Computed values

According to vdW-DF3-opt1, ordered Hf1.5Zr0.5P2O (Amm2) has a density of states within about 0.2 eV of the Fermi energy of 0.156 states/eV per atom.

At the GAM level, ordered HgMnS0.5Te1.5 (Pmmm) shows a density of states within about 0.2 eV of the Fermi energy of 0.314 states/eV per atom, a near-EF spin polarization of 21.13 % and a max. atomic spin moment ms of 4.548 μ_B.

At the BEEF-vdW level, CrV4 (R-3m) shows a density of states within about 0.2 eV of the Fermi energy of 1.476 states/eV per atom.

At the LDA level, NbW2Mo4 (C2/m) (at 16 GPa) shows a density of states within about 0.2 eV of the Fermi energy of 0.490 states/eV per atom.